Calculated properties

When MnLaSrSbO6 (Pc) is calculated with a test of r2SCAN's magnetic order (no splitting calculated) (remark: not an altermagnet, but too close in energy to one to be ranked), the mean altermagnetic splitting in HSE06 is 0.000 eV.
We ran r2SCAN+U+rVV10 on tavorite-type LiVPO5H and found that its energy of formation is -2.4 eV/atom.
When the (100) surface of CuAsTe (Pnma) is calculated with r2SCAN+rVV10, the work function is 4.5 eV.
We ran DFT-r2SCAN on IrSr2O4 (I4/mmm) and found that its shear modulus is 68 GPa and its Young's modulus is 178 GPa.
When Co5Fe11 (P4/mmm) is calculated with DFT-r2SCAN, the energy of formation is -0.2 eV/atom.
When CuFe (P4/mmm) is calculated with DFT-r2SCAN, the shear modulus is 70 GPa and the Young's modulus is 183 GPa.
We ran r2SCAN+rVV10 on La3N2Cl3 (Cmmm) and found that its net moment is 0.0 μB/atom.
We ran DFT-r2SCAN on L21 GaHfCo2 and found that its density is 11.14 g/cm³, its energy above competing phases is -72 meV/atom, its cohesive energy is 5.12 eV/atom and its states at Fermi level is 0.24 per eV per atom.
As measured, Ti3O5 (C2/m) has a formation enthalpy of -584 kcal/mol (298 K). When Ti3O5 (C2/m) is calculated with DFT-r2SCAN, the energy of formation is -3.2 eV/atom.
When Sn2InFe3 (P6/mmm) is calculated with r2SCAN+DMFT at 600 K with a fixed double counting, paramagnetic, the paramagnet's gap by DMFT is 0.0 eV, the largest instantaneous local moment along one axis by DMFT is 2.20 μB and the lasting local moment by DMFT is 1.57 μB.
When half-Heusler PdYSb is calculated with r2SCAN+rVV10, the shear modulus is 49 GPa and the Young's modulus is 127 GPa.
In the lab, Se0.5Te0.5 (alloy, P3121) shows an optical gap of 0.75 eV (approximate, nominal composition, optical absorption). We ran DFT-HSE06 on TeSe (P1) and found that its calculated band gap is 0.7 eV.
We ran r2SCAN+rVV10 on LaCCl (C2/m) and found that its volume is 23 Å³/atom.
We ran DFT-HSE06 on Ba2H3I (P-3m1) and found that its calculated band gap is 3.1 eV.
We ran DFT-r2SCAN on Ca5GeSi2 (I4/mcm) and found that its calculated band gap is 0.0 eV.
We ran DFT-r2SCAN on PdAs2O6 (P-31m) and found that its calculated least direct gap is 1.98 eV.
We ran PBEsol+DMFT at 600 K with a fixed double counting on BeRh5Mg2B2 (P4/mbm) and found that its magnetic ions' share of the states at the poorer edge of the gap by DMFT, taken as 0 if there is no gap or a wide band sets it is 0.00 %.
Experimentally, Ba2S3 (I41md) has a density of 4.13 g/cm³ (single crystal, X-ray density, X-ray diffraction). When Ba2S3 (I41md) is calculated with r2SCAN+rVV10, the density is 4.33 g/cm³, the energy above competing phases is 39 meV/atom and the cohesive energy is 4.69 eV/atom.
When the (20-1) surface of TlSeS (C2) is calculated with r2SCAN+rVV10 (remark: perhaps lowered by a distortion), the surface energy is 0.3 J/m2.
When Fe9O10 (P-1) is calculated with r2SCAN+U, the density is 5.55 g/cm³ and the energy above competing phases is 42 meV/atom.
When AlTi2C MAX phase (P63/mmc) is calculated with r2SCAN+DMFT at 600 K with a fixed double counting, the magnetic ions' share of the states at the poorer edge of the gap by DMFT, taken as 0 if there is no gap or a wide band sets it is 0.00 %.
When the (102) surface of LiCaBi (Pnma) is calculated with DFT-r2SCAN, the surface energy is 0.7 J/m2.
We ran r2SCAN+rVV10 on the (001) surface of MnSn4 (I4/mmm) and found that its surface energy is 0.8 J/m2.
As measured, HgO (Pnma) has a cohesive energy of 400 kJ/mol (heats of formation). When orthorhombic HgO is calculated with AFQMC on cohesion (with the RPA's size correction), the cohesive energy by AFQMC is 2.07 eV per atom and the share of the cohesive energy that comes from correlation is 87.2 %.